DFT results

TiN(100) (clean surface), H2 adsorbed on a full inhibitor layer of trimethoxy(phenyl)silane (bound by SiPh(OMe)3 → SiC8H11O2* + CH3O*; 1.1 per nm²), 1.78 nm² cell | r2SCAN+rVV10 | minimum H(molecule)–Ti(surface) distance: 2.18 Å | total Bader charge of the adsorbed molecule: -0.02 e